Simulation summary

At the r2SCAN level, interstitial O at the C core of the basal 30° Shockley partial in SiC in P63mc (4H polytype, Burgers vector 1/3⟨1-100⟩, line along ⟨11-20⟩, glide plane (0001), core structure: glide set, with its core atoms paired along the line, one defect per 12.3 Å of line) shows a distance from O to its nearest atom (at the core, charge 0) of 1.75 Å, a Löwdin charge of O (at the core, charge 0) of -0.73 e, a distance of its best site from the core's centre (charge 0) of 0.6 Å and an excess Voronoi volume of its best site in the clean core (charge 0) of 0.7 %.